First-principles data

crystal; space group; system; theory; remark; result
MnCo2Ga3; P4/mmm; -3.6% biaxial strain in the (110) plane, other dimensions held; r2SCAN; -; "density of states within about 0.2 eV of the Fermi energy 0.353 states/eV per atom; spin polarization near the Fermi level -11.73 %; largest on-site spin moment 2.921 Bohr magnetons; E_strain 36.08 meV per atom; mean biaxial stress (tension positive) -14.41 GPa"
Cs2NaCdF6; Fm-3m, no. 225; -; HISS; doubtful: the cell's symmetry or starting geometry may have kept it from a lower structure; density of states within about 0.2 eV of the Fermi energy 0.843 states/eV per atom
LaPtBN; P4/nmm, no. 129; -; r2SCAN; -; density of states within about 0.2 eV of the Fermi energy 0.290 states/eV per atom
SrCa3Li2; P4mm, no. 99; on the lattice of SrCa3Zn2; HSE06; -; density of states within about 0.2 eV of the Fermi energy 0.750 states/eV per atom
Zr2NiPb; P21/m; on the lattice of Zr2NiGe; r2SCAN+rVV10; -; density of states within about 0.2 eV of the Fermi energy 0.844 states/eV per atom
HfZr2TiN4; Pmmm, no. 47; -; BEEF-vdW; -; density of states within about 0.2 eV of the Fermi energy 0.374 states/eV per atom
VZn3; Pm-3m, no. 221; -; TM; -; "density of states within about 0.2 eV of the Fermi energy 0.484 states/eV per atom; ⟨v_F⟩ 3.711 10⁵ m/s"
TaCr2SiC4; P3m1, no. 156; at 4.5 GPa; PBEsol; -; "density of states within about 0.2 eV of the Fermi energy 0.435 states/eV per atom; spin polarization near the Fermi level 16.52 %; largest on-site spin moment 1.424 Bohr magnetons"
NbSn2S6; R-3, no. 148; -; HSE06+D3(BJ); -; "density of states within about 0.2 eV of the Fermi energy 0.199 states/eV per atom; shear modulus (VRH average) 27.85 GPa; Young's modulus E in the Hill approximation 69.25 GPa; C11 143.3 GPa; C12 42.38 GPa; C13 15.88 GPa"
Rh3Ag2Sb; P-3m1; +2.4% biaxial strain in the (0001) plane; r2SCAN+SOC; -; "density of states within about 0.2 eV of the Fermi energy 0.860 states/eV per atom; E_strain 17.59 meV per atom; mean biaxial stress (tension positive) 7.144 GPa"
CdSc2Ag; P4/mmm, no. 123; on the lattice of CdY2Ag; LDA; -; "density of states within about 0.2 eV of the Fermi energy 1.105 states/eV per atom; ⟨v_F⟩ 2.677 10⁵ m/s"
La5SbP4; Immm, no. 71; -; r2SCAN+SOC; -; density of states within about 0.2 eV of the Fermi energy 0.072 states/eV per atom
TiSeTe; P3m1; on the lattice of MnSeTe; HSE06; -; "density of states within about 0.2 eV of the Fermi energy 0.227 states/eV per atom; ⟨v_F⟩ 2.650 10⁵ m/s"
TaTiMoRh; P4mm, no. 99; -; SCAN; -; "density of states within about 0.2 eV of the Fermi energy 0.466 states/eV per atom; ⟨v_F⟩ 3.303 10⁵ m/s"
SrMgZrPt2; I-4m2; -; optB86b-vdW; -; density of states within about 0.2 eV of the Fermi energy 0.780 states/eV per atom
RhIn2; Fm-3m, no. 225; on the lattice of AuIn2; PBEsol; -; "density of states within about 0.2 eV of the Fermi energy 0.581 states/eV per atom; ⟨v_F⟩ 7.613 10⁵ m/s; directionally averaged bare plasma frequency 6.493 eV; bulk resistivity × MFP, directional mean 9.735 10⁻¹⁶ Ω m²"
BaMgSiSn2; I-4m2; -; PBEsol; -; density of states within about 0.2 eV of the Fermi energy 0.314 states/eV per atom
Ta2NbAsP2; Amm2; -3% uniaxial strain along [001], other dimensions held; TM; -; "density of states within about 0.2 eV of the Fermi energy 0.143 states/eV per atom; E_strain 14.06 meV per atom; longitudinal stress in uniaxial tension (+) or compression (−) -9.308 GPa"
MnSnN2; I-42d; on the lattice of ZnSnN2; LDA; -; "density of states within about 0.2 eV of the Fermi energy 0.349 states/eV per atom; spin polarization near the Fermi level 36.42 %; largest on-site spin moment 4.070 Bohr magnetons"
ScZrV2Bi2; I4mm, no. 107; -; SCAN+rVV10; -; density of states within about 0.2 eV of the Fermi energy 0.592 states/eV per atom
CaY2Au3; P4/mmm, no. 123; -; WC; -; density of states within about 0.2 eV of the Fermi energy 0.667 states/eV per atom
fluorite-type PtSn2; Fm-3m, no. 225; -; rMS-RPBEl; -; "density of states within about 0.2 eV of the Fermi energy 0.320 states/eV per atom; ⟨v_F⟩ 9.223 10⁵ m/s"
NbBTe; R-3m, no. 166; -; rVV10; -; "density of states within about 0.2 eV of the Fermi energy 0.192 states/eV per atom; shear modulus (VRH average) 49.23 GPa; Young's modulus E in the Hill approximation 120.4 GPa; C11 235.8 GPa; C12 60.17 GPa; C13 20.61 GPa"
Ga4Se3S2; C2/m; -; LDA; -; density of states within about 0.2 eV of the Fermi energy 0.201 states/eV per atom
Mo; Pm-3n; -; r2SCAN; -; density of states within about 0.2 eV of the Fermi energy 0.517 states/eV per atom
Mo2Ti3Mn; R-3m, no. 166; -; r2SCAN+rVV10; -; density of states within about 0.2 eV of the Fermi energy 0.927 states/eV per atom
Mo3CuAl2; Amm2, no. 38; -; LDA; -; density of states within about 0.2 eV of the Fermi energy 0.767 states/eV per atom
AlB2-type scandium diboride; -; -1.5% uniaxial strain along [0001]; LDA; -; "density of states within about 0.2 eV of the Fermi energy 0.302 states/eV per atom; ⟨v_F⟩ 6.026 10⁵ m/s; E_strain 2.636 meV per atom; longitudinal stress in uniaxial tension (+) or compression (−) -5.854 GPa"
Ru4C2SSe; P-6m2, no. 187; -; LDA; -; density of states within about 0.2 eV of the Fermi energy 0.697 states/eV per atom
HfMoNiSi2; I-4m2; -; HSE12; -; density of states within about 0.2 eV of the Fermi energy 0.351 states/eV per atom
HfMo; Cmme, no. 67; on the lattice of TiMo; PBEsol; -; "density of states within about 0.2 eV of the Fermi energy 0.994 states/eV per atom; ⟨v_F⟩ 4.438 10⁵ m/s"
TaAl; P2_1/m, no. 11; -; HSEsol; -; "density of states within about 0.2 eV of the Fermi energy 0.349 states/eV per atom; ⟨v_F⟩ 5.431 10⁵ m/s"